* SrPd2Sb2 (P4/nmm), r2SCAN structure: DFT (r2SCAN) mean Fermi velocity v_F 6.23 ×10⁵ m/s
* Mo₅Ge₃C (P6₃/mcm), after r2SCAN structural relaxation: DFT (PBEsol) mean Fermi velocity v_F 2.90 ×10⁵ m/s
* intermetallic PdSn₄ (Ccce), r2SCAN-relaxed structure, c < a < b: hybrid DFT (HSE06) mean Fermi velocity v_F 9.07 ×10⁵ m/s
* Heusler Ni₂NbAl, after r2SCAN structural relaxation: LAK (remark: the lattice has imaginary phonons at 295 K in one or more functionals) mean Fermi velocity v_F 3.85 ×10⁵ m/s